Simulation summary

- amorphous In-Ga oxide (In:Ga = 2:1), H atom (neighbours Ga at 1.73 Å (which has 3 O), In at 2.06 Å (5 O), In at 2.34 Å (5 O); nearest O at 2.60 and 2.76 Å) at an O vacancy holding one H (charge +1; as H on metal; the missing O was bonded to 2 In and 1 Ga; nearest metals Ga at 1.9 Å, In at 2.1 Å, In at 2.2 Å, In at 3.4 Å and In at 3.6 Å): HSE06 on r2SCAN geometries (remark: such values missed their lab check, which had only other elements; a learned potential made the glass) ²H quadrupole coupling constant C_Q 0.049 MHz, η (EFG) 0.51
- gallium arsenide (GaAs) (space group No. 216), Ga-site Au at the 30° As-core Shockley partial, Burgers vector 1/6⟨112⟩, line along ⟨110⟩, glide plane (111), core structure: glide set, with its core atoms paired along the line, one defect per 16.0 Å of line: HSE06 on r2SCAN geometries (remark: the same calculation in r2SCAN missed its lab check in Si; includes the potential of a charged line, which depends on the cell) dislocation binding energy of the defect with charge -1, positive if attractive 1.12 eV
- clean Al-adatom AlN(0001)-(2×2) surface, reaction N2H4(g) → NH2* + NH2* (dissociative adsorption; NH2 goes to the Al adatom and NH2 to the Al rest atom) at an adatom and the nearest rest atom (bare Al and bare Al), cell cross-section 1.00 nm² parallel to the surface: r2SCAN+rVV10 (remark: an electron probably moves on adsorption; the surface has already gained unpaired spins) zero-point energy correction to the activation energy from the adsorbed state -0.08 eV, ΔZPE_ads before reaction 0.07 eV
- (101) surface of α-cristobalite SiO2 with a single-silanol density of 4.9 nm⁻², Cl atom (in Cl3HW; bonded to W; Cl-W 2.32 Å; one of 2 alike) of the adsorbed product of the step O-WCl4* + AlHMe2 → O-WHCl3* + AlMe2Cl (earlier: WCl5 binds at O-H and loses Cl as HCl), coverage 0.61 × 10¹⁴ cm⁻²: r2SCAN on r2SCAN+rVV10 geometries (remark: the product may have lower forms) Bader atomic charge q(Cl) in the electronic ground state -0.51 e, final-state partial charge on Cl from Bader analysis, including the charge of the core hole 0.09 e, Bader electron gain ΔN of the adsorbate in response to core ionization (overestimates the transferred charge) 0.15, range of initial-state Cl 2p3/2 core-level shifts among like atoms (max − min) 0.25 eV